Calculated properties

| Compound | Method | Calculated electronic band gap [eV] | experiment |
|---|---|---|---|
| ilmenite-type MgO3Sn | MS2 | 3.10 | MgO3Sn (phase not stated): optical gap 3.38 eV (film, direct allowed, spray-deposited from 1:1 Mg:Sn solution, annealed at 500 C, Tauc plot) |